Formula, Symmetry, System, Functional, Remark, Work function [eV]
tetragonal Al2Co3Mg, P4/mmm, "(110) slab, d_slab = 8.1 Å", PBEsol, -, 4.5
ZrS2, -, "I substituting for S in a sheet, 1 in 24", vdW-DF3-opt2, doubtful, 5.2
Ca2Pd3, -, "(110) film, about 9 Å thick, with Ba for the outermost Ca", PBEsol, -, 2.8
tetragonal PtRh2, I4/mmm, "(001) slab, d_slab = 11.5 Å", v2-sregTM, -, 5.2
tetragonal Sn2Ir2Ba, I4/mmm, "(101) slab, d_slab = 8.3 Å", TM, -, 3.6
ZrNiAuAl, P-3m1, "(11-20) surface, 10.6 Å film", SOGGA, -, 4.4
L12 TiIr3, Pm-3m, "(311) surface, 3.5 Å film", HSE06, -, 4.6
cubic RhRuTi2, Fm-3m, "(110) slab, d_slab = 8.6 Å", HSE06, -, 4.6
monoclinic Ti8C3N2, C2/m, "(110) slab, d_slab = 5.1 Å", r2SCAN, -, 3.5
tetragonal CuBa2O4, I4/mmm, "(001) slab, d_slab = 19.1 Å", mBEEF, -, 3.4
rhombohedral CuNi2Ru, R3m, "(11-20) slab, d_slab = 3.8 Å", GAM, -, 4.2
Au8Ag3Ga2, Cmmm, "(110) surface, 13.9 Å film", PBEsol, -, 4.7